H_i-Vac_Ge in rutile GeO2 (charge -2, spin 1/2, about Cs symmetry, nucleus: Ge with 6 O at 1.76 to 1.97 Å, 1.91 Å from the atom with the most spin) was studied in HSE06, where its quadrupole coupling eQVzz/h of ⁷³Ge equals 30.8 MHz, its field-gradient asymmetry η equals 0.23, its net spin on the atom (in its Voronoi cell) equals -0.008 electrons, its net s spin on the atom (in its PAW sphere) equals -0.004 electrons, its net p spin on the atom (in its PAW sphere) equals -0.009 electrons and its net d spin on the atom (in its PAW sphere) equals -0.001 electrons.